DFT results

At the GFN1-xTB (tight binding) level, diamond (carbon) (+1.12% shear strain between [001] and [110]) shows a strain energy E_s of 1.293 meV per atom and a tangential stress of 6.642 GPa.